DFT results

With r²SCAN, we obtain for ZnCrO4 (space group C2/m) an average Zn Bader charge of 1.48 e, an average Cr Bader charge of 2.22 e and an average O Bader charge of -0.92 e.

With r²SCAN, we obtain for CuPdSbS3 (space group P212121) a Pugh's ductility index (B/G) of 2.29, a v_l of 4.02 km s⁻¹, a speed of sound (transverse waves) of 2.11 km s⁻¹, an average sound velocity of 2.36 km s⁻¹, a Debye temp. of 259 K and a κ_min of 0.62 W m⁻¹ K⁻¹.

With r²SCAN, we obtain for Ca5Zn3 (space group P4/mmm) a bulk modulus K of 28 GPa.

Calculations on WCo2Ni (space group I4/mmm) with r²SCAN yield a tungsten 5d density of states at the Fermi energy per eV per tungsten atom of 0.34, a cobalt 3d density of states at the Fermi energy per eV per cobalt atom of 0.73 and a nickel 3d density of states at the Fermi energy per eV per nickel atom of 0.70.

Calculations on ZrAu3Al2 (space group P63/mmc) with r²SCAN yield a bulk modulus K of 142 GPa.

Calculations on TaRuIrPt (space group Pmmm) with r²SCAN yield a CIELAB lightness L* of 82, an a* of -2, a CIELAB b* (+ yellow, − blue) of -1 and a metric chroma C*_ab of 2.

With r²SCAN, we obtain for Ca2Si9B36C (space group Cm) a bulk modulus K of 165 GPa.

Calculations on W4Rh5Cu (space group Pmmm) with r²SCAN yield a bare intraband plasma frequency ħω_p of 5.62 eV, a smallest eigenvalue of the unscreened plasma frequency tensor of 4.18 eV, a lowest volume plasmon energy E_p of 10.51 eV, a LSPR quality factor −ε′/ε″ (λ = 633 nm) of 0.04, a total solar absorptance of an opaque surface of 34 % and a daylight transmittance of a 10 nm film of 12 %.